First-principles data

compound	space group	functional	result
Co₃Ni₂Te₃O₁₆	Cm	r2SCAN+U	mean Bader charge on nickel atoms 1.39 e; mean Bader charge on cobalt atoms 1.57 e; mean Bader charge on tellurium atoms 3.32 e; mean Bader charge on oxygen atoms -1.09 e
CaSr₄O₅	I4/m	DFT-r2SCAN	mean Bader charge on strontium atoms 1.53 e; mean Bader charge on calcium atoms 1.54 e; mean Bader charge on oxygen atoms -1.53 e
YRh2Al2	P4/nmm	DFT-r2SCAN	mean Bader charge on yttrium atoms 1.81 e; mean Bader charge on rhodium atoms -2.59 e; mean Bader charge on aluminum atoms 1.68 e
InTi₃N	C2/m	DFT-r2SCAN	mean Bader charge on titanium atoms 1.02 e; mean Bader charge on indium atoms -1.05 e; mean Bader charge on nitrogen atoms -2.00 e
Rh₂FeNp	P4/mmm	DFT-r2SCAN	mean Bader charge on neptunium atoms 1.19 e; mean Bader charge on iron atoms 0.34 e; mean Bader charge on rhodium atoms -0.76 e
Bi₂Ni₂Nd	P4/nmm	DFT-r2SCAN	mean Bader charge on neodymium atoms 1.54 e; mean Bader charge on nickel atoms -0.41 e; mean Bader charge on bismuth atoms -0.36 e
MgPt5Zn4	P4/mmm	DFT-r2SCAN	mean Bader charge on magnesium atoms 1.62 e; mean Bader charge on platinum atoms -0.86 e; mean Bader charge on zinc atoms 0.67 e
Co₂Sc₇Te₂	Imm2	DFT-r2SCAN	mean Bader charge on scandium atoms 1.29 e; mean Bader charge on cobalt atoms -2.91 e; mean Bader charge on tellurium atoms -1.62 e
FrRbSnO3	C2/c	DFT-r2SCAN	mean Bader charge on francium atoms 0.85 e; mean Bader charge on rubidium atoms 0.84 e; mean Bader charge on tin atoms 2.36 e; mean Bader charge on oxygen atoms -1.35 e
Ru₂Sb₂O₇	Fd3̄m	DFT-r2SCAN	mean Bader charge on ruthenium atoms 1.70 e; mean Bader charge on antimony atoms 2.10 e; mean Bader charge on oxygen atoms -1.09 e
C₂₈H₁₈Br₄CuF₂N₂O₂	C2	r2SCAN+rVV10	mean Bader charge on nitrogen atoms -1.26 e; mean Bader charge on hydrogen atoms 0.07 e; mean Bader charge on copper atoms 1.14 e; mean Bader charge on carbon atoms 0.15 e; mean Bader charge on oxygen atoms -1.20 e; mean Bader charge on bromine atoms -0.07 e
Ba2Ir3CuSn4	P-4m2	DFT-r2SCAN	mean Bader charge on barium atoms 1.28 e; mean Bader charge on iridium atoms -1.29 e; mean Bader charge on copper atoms -0.20 e; mean Bader charge on tin atoms 0.37 e
C₁₁H₂₄N₂O₄	P1	r2SCAN+rVV10	mean Bader charge on carbon atoms 0.38 e; mean Bader charge on hydrogen atoms 0.14 e; mean Bader charge on oxygen atoms -1.28 e; mean Bader charge on nitrogen atoms -1.18 e
ZrCaLi₂F₈	I4̄	DFT-r2SCAN	mean Bader charge on lithium atoms 0.92 e; mean Bader charge on calcium atoms 1.70 e; mean Bader charge on zirconium atoms 2.90 e; mean Bader charge on fluorine atoms -0.80 e
CaNiVO₉P₂	Pnma	r2SCAN+U	mean Bader charge on calcium atoms 1.68 e; mean Bader charge on nickel atoms 1.43 e; mean Bader charge on vanadium atoms 2.24 e; mean Bader charge on phosphorus atoms 3.89 e; mean Bader charge on oxygen atoms -1.46 e
ZnCo₇	Fm3̄m	DFT-r2SCAN	mean Bader charge on cobalt atoms -0.01 e; mean Bader charge on zinc atoms 0.10 e
Y₄SbP₂	Cmcm	r2SCAN+rVV10	mean Bader charge on yttrium atoms 1.57 e; mean Bader charge on antimony atoms -1.99 e; mean Bader charge on phosphorus atoms -2.14 e
FrOsF6	R-3m	DFT-r2SCAN	mean Bader charge on francium atoms 0.99 e; mean Bader charge on osmium atoms 2.76 e; mean Bader charge on fluorine atoms -0.62 e
InBiTe	Pnma	r2SCAN+rVV10	mean Bader charge on bismuth atoms 0.01 e; mean Bader charge on indium atoms 0.64 e; mean Bader charge on tellurium atoms -0.65 e
GaAuBa₂	R3m	r2SCAN+rVV10	mean Bader charge on barium atoms 0.87 e; mean Bader charge on gold atoms -1.30 e; mean Bader charge on gallium atoms -0.44 e
CaLa4Se5	I4/m	r2SCAN+rVV10	mean Bader charge on calcium atoms 1.45 e; mean Bader charge on lanthanum atoms 1.55 e; mean Bader charge on selenium atoms -1.53 e
matlockite-type BiOBr	-	r2SCAN+rVV10	mean Bader charge on bismuth atoms 1.87 e; mean Bader charge on oxygen atoms -1.24 e; mean Bader charge on bromine atoms -0.63 e
La₃CBr₅	C2/c	r2SCAN+rVV10	mean Bader charge on lanthanum atoms 1.85 e; mean Bader charge on carbon atoms -1.83 e; mean Bader charge on bromine atoms -0.74 e
V₃SnO₉	Cc	r2SCAN+U	mean Bader charge on tin atoms 2.69 e; mean Bader charge on vanadium atoms 2.29 e; mean Bader charge on oxygen atoms -1.06 e